Simulation summary

With RPBE on r2SCAN+rVV10 geometries, we obtain for one Ta atom on free-standing monolayer 1H-MoS2 with two S vacancies, one in each face and as close as they can be, at 2% biaxial tension (remark: not checked against measurements; leaving the opening costs more) a through-plane migration barrier across the sheet from the landing site of 2.75 eV.
Calculations on Pb adatom on free-standing graphene with a divacancy having 4 edge C atoms substituted by O with HSE06+rVV10 on r2SCAN+rVV10 geometries (remark: not checked against measurements; the highest hop lies on one face, not in the crossing) yield a through-plane migration barrier across the sheet from the landing site of 1.96 eV.